First-principles data

Pd9In2Sn [P-3m1] by r2SCAN meta-GGA → volume 16 Å³/atom
In$_2$GaBi$_3$ [P3m1] by SCAN (remark: doubtful: it includes the strain energy of another functional's geometry) → formation energy 0.0 eV/atom
Rb$_3$NiCrO$_4$ [Cmcm] by PBE+U → magnetic moment 0.3 μB/atom
Mn$_2$NCl [R$\bar{3}$m] by DFT (PBE) (remark: not the ground state) → density of states within about 0.2 eV of the Fermi level 0.592 states/eV per atom, mean Fermi velocity 2.493 10⁵ m/s, largest spin moment on one atom 2.739 μB
CrMoN2 [P-3m1], +1.2% biaxial strain in the (0001) plane by PET-OMat-S (machine-learned potential) → volume 9 Å³/atom
NiTiSb [F-43m], on the lattice of NiMnSb by DFT (PBEsol) → density of states within about 0.2 eV of the Fermi level 1.035 states/eV per atom, mean Fermi velocity 2.559 10⁵ m/s, largest spin moment on one atom 0.000 μB, Drude plasma energy (mean over directions) 3.714 eV, resistivity times mean free path, ρλ (mean over directions) 10.51 10⁻¹⁶ Ω m²
ordered Ba$_{0.5}$Ca$_{0.5}$HfO$_3$ [P4/mmm] by SCAN (remark: doubtful: it includes the strain energy of another functional's geometry) → formation energy -3.7 eV/atom
CrTaSe4 [Cmmm] by DFT (PBEsol) → density of states within about 0.2 eV of the Fermi level 0.444 states/eV per atom, spin polarisation near the Fermi level 41.18 %, largest spin moment on one atom 2.561 μB
Li$_2$NaAs [Fm$\bar{3}$m] by PET-OMAD-S+D3(BJ) (machine-learned potential) → bulk modulus 40 GPa
ordered Cd$_{0.25}$Hg$_{0.75}$Se [P$\bar{4}$3m], biaxial ε$_∥$ = -1.5%, (001) plane by r2SCAN meta-GGA → density 7.305 g/cm³, mean distance to the nearest neighbour 2.663 Å, shortest distance from Se to its first shell of neighbours 2.655 Å, longest distance from Se to its first shell of neighbours 2.675 Å, strain normal to the (001) plane 2.257 %
ordered Hf$_{0.25}$Zr$_{0.25}$Ti$_{0.5}$GeSi [C2], uniaxial strain ∥ [100]: +2.4% by DFT (PBEsol) → density of states within about 0.4 eV of the Fermi level 0.368 states/eV per atom, energy relative to the unstrained cell 8.739 meV/atom, uniaxial stress, positive in tension 7.719 GPa
TiSi$_2$O$_6$ [C222], biaxial ε$_∥$ = +3%, (001) plane by DFT (PBE) → lattice constant a 5.356 Å, lattice constant b 9.799 Å, lattice constant c 5.648 Å, density 2.241 g/cm³, mean distance to the nearest neighbour 1.666 Å, shortest distance from Si to its first shell of neighbours 1.644 Å